Calculated properties

| formula | space group | case | functional | result |
|---|---|---|---|---|
| Ag2 Ba1 S4 Sn1 | I222 | -3.6% [010] uniaxial strain, lateral dimensions fixed | evGW@r2SCAN | calculated Eg^dir 2.460 eV |
| B2 O4 S1 Sc2 Se1 | Cm | - | SevenNet-0 (machine-learned potential) | heat of formation -2.40 eV atom⁻¹ |